DFT results

With ωB97M-V//ωB97X-D3(BJ), we obtain for gas-phase fragmentation of the PtCl3⁻ anion to Cl⁻ and neutral PtCl2 (remark: not checked against measurements) an energy change on dissociation at 0 K of 2.52 eV.